Simulation summary

Calculations on the loss of one H⁺ and 3 H2O from [Hg(C3H4N2)(H2O)5]²⁺ to give [Hg(C3H4N2)(OH)(H2O)]⁺ in aqueous solution (ligand, in any protonation state: pyrazole) with PBE0-D3(BJ)/SMD//B3LYP-D4 with no outer waters and a literature proton hydration energy (remark: the same calculation in ωB97M-V/SMD missed its lab check; the method's mean absolute error on like measurements is 4.1 log units) yield a pKa at 25 °C of -4.6.
Calculations on the formation of neutral [Pb(CH2N5)(OH)(H2O)3] and H⁺ from the [Pb(CH2N5)(H2O)4]⁺ cation in water (ligand, in any protonation state: 5-aminotetrazolate) with ωB97M-V/SMD//B3LYP-D4 with 12 explicit outer waters plus a DLPNO-CCSD(T) correction found without them (remark: the same calculation in ωB97M-V/SMD missed its lab check; the method's mean absolute error on like measurements is 1.9 log units) yield a pKa at 25 °C of 6.8.
With PBE0-D3(BJ)/SMD//B3LYP-D4 with no outer waters and a literature proton hydration energy, we obtain for the aqueous equilibrium [Pd(SO4)(H2O)3] ⇌ [Pd(SO4)(OH)(H2O)2]⁻ + H⁺ (ligand, in any protonation state: sulfate) (remark: the same calculation in ωB97M-V/SMD missed its lab check; the method's mean absolute error on like measurements is 4.1 log units) a pKa at 25 °C of 4.6.
Calculations on the aqueous equilibrium [Al(C2H4NO2)(H2O)4]²⁺ ⇌ [Al(C2H4NO2)(OH)(H2O)3]⁺ + H⁺ (ligand, in any protonation state: glycinate) with ωB97M-V/SMD//B3LYP-D4 with 12 explicit outer waters (remark: this method missed its lab check; the method's mean absolute error on like measurements is 1.6 log units) yield a pKa at 25 °C of 3.3 and a standard Gibbs energy of reaction at 25 °C of 19.0 kJ/mol.
With ωB97M-V/SMD//B3LYP-D4 with 12 explicit outer waters plus a DLPNO-CCSD(T) correction found without them, we obtain for the formation of neutral [Au(C3H4N2)(OH)] and H⁺ from the [Au(C3H4N2)(H2O)]⁺ cation in water (ligand, in any protonation state: imidazole) (remark: the same calculation in ωB97M-V/SMD missed its lab check; the method's mean absolute error on like measurements is 1.9 log units) a pKa at 25 °C of 3.7.
With LC-ωPBE-D3(BJ)/SMD//B3LYP-D4 with no outer waters and a literature proton hydration energy, we obtain for the aqueous equilibrium [Ca(C6H6O7)(H2O)5] ⇌ [Ca(C6H5O7)(H2O)5]⁻ + H⁺ (ligand, in any protonation state: citrate) (remark: the same calculation in ωB97M-V/SMD missed its lab check; the method's mean absolute error on like measurements is 4.1 log units) a pKa at 25 °C of 8.6.
With ωB97M-V/SMD//B3LYP-D4 with no outer waters and a literature proton hydration energy, we obtain for the reaction [Hg(C5H7O2)(H2O)3]⁺ ⇌ [Hg(C5H7O2)(OH)] + 2 H2O + H⁺ in aqueous solution (ligand, in any protonation state: acetylacetonate) (remark: this method missed its lab check; the method's mean absolute error on like measurements is 4.1 log units) a pKa at 25 °C of -2.5 and a standard Gibbs energy of reaction at 25 °C of -14.0 kJ/mol.
Calculations on the aqueous equilibrium [Ce(C3H2O4)2(H2O)4]⁻ ⇌ [Ce(C3H2O4)2(OH)(H2O)2]²⁻ + H2O + H⁺ (ligand, in any protonation state: malonate) with PBE0-D3(BJ)/SMD//B3LYP-D4 with 12 explicit outer waters (remark: the same calculation in ωB97M-V/SMD missed its lab check; the method's mean absolute error on like measurements is 2.2 log units) yield a pKa at 25 °C of 10.4.
With ωB97M-V/SMD//B3LYP-D4 with 12 explicit outer waters plus a DLPNO-CCSD(T) correction found without them, we obtain for the aqueous equilibrium [TeCl(OH)3(H2O)2] ⇌ [TeOCl(OH)2(H2O)]⁻ + H2O + H⁺ (remark: the same calculation in ωB97M-V/SMD missed its lab check; the method's mean absolute error on like measurements is 1.9 log units) a pKa at 25 °C of 4.0.
With ωB97M-V/SMD//B3LYP-D4 with 12 explicit outer waters, we obtain for the reaction of [La(HSO4)(H2O)7]²⁺ with H2O in water to give [La(SO4)(H2O)8]⁺ and H⁺ (ligand, in any protonation state: sulfate) (remark: this method missed its lab check; the method's mean absolute error on like measurements is 1.6 log units) a pKa at 25 °C of -2.8 and a standard Gibbs energy of reaction at 25 °C of -16.0 kJ/mol.
With r2SCAN-D4/SMD//B3LYP-D4 with 12 explicit outer waters, we obtain for the formation of [Zr(C4H3O6)(OH)2(H2O)2]⁻ from aqueous [Zr(C4H3O6)(OH)(H2O)4] with release of H2O and H⁺ (ligand, in any protonation state: L-tartrate) (remark: the same calculation in ωB97M-V/SMD missed its lab check; the method's mean absolute error on like measurements is 2.6 log units) a pKa at 25 °C of 2.0.
With r2SCAN-D4/SMD//B3LYP-D4 with no outer waters and a literature proton hydration energy, we obtain for the formation of neutral [Mn(SO4)(H2O)5] and H⁺ from the [Mn(HSO4)(H2O)5]⁺ cation in water (ligand, in any protonation state: sulfate) (remark: the same calculation in ωB97M-V/SMD missed its lab check; the method's mean absolute error on like measurements is 4.0 log units) a pKa at 25 °C of -1.6.
With PBE0-D3(BJ)/SMD//B3LYP-D4 with 12 explicit outer waters, we obtain for the equilibrium [Cd(C3H3O4)(H2O)5]⁺ + H2O ⇌ [Cd(C3H2O4)(H2O)6] + H⁺ in aqueous solution (ligand, in any protonation state: malonate) (remark: the same calculation in ωB97M-V/SMD missed its lab check; the method's mean absolute error on like measurements is 2.2 log units) a pKa at 25 °C of 6.0.
With PBE0-D3(BJ)/SMD//B3LYP-D4 with no outer waters and a literature proton hydration energy, we obtain for the acid dissociation [Cu(C3H4N2)2(H2O)4]²⁺ ⇌ [Cu(C3H4N2)2(OH)(H2O)2]⁺ + H2O + H⁺ in water (ligand, in any protonation state: imidazole) (remark: the same calculation in ωB97M-V/SMD missed its lab check; the method's mean absolute error on like measurements is 4.1 log units) a pKa at 25 °C of 7.4.
Calculations on the aqueous equilibrium [Hf(C4H4O6)(H2O)6]²⁺ ⇌ [Hf(C4H3O6)(H2O)5]⁺ + H2O + H⁺ (ligand, in any protonation state: L-tartrate) with r2SCAN-D4/SMD//B3LYP-D4 with 12 explicit outer waters (remark: the same calculation in ωB97M-V/SMD missed its lab check; the method's mean absolute error on like measurements is 2.6 log units) yield a pKa at 25 °C of -4.0.
With PBE0-D3(BJ)/SMD//B3LYP-D4 with no outer waters and a literature proton hydration energy, we obtain for the formation of [Ga(C10H12N2O8)]⁻ from aqueous [Ga(C10H13N2O8)(H2O)] with release of H2O and H⁺ (ligand, in any protonation state: ethylenediaminetetraacetate) (remark: the same calculation in ωB97M-V/SMD missed its lab check; the method's mean absolute error on like measurements is 4.1 log units) a pKa at 25 °C of -2.2.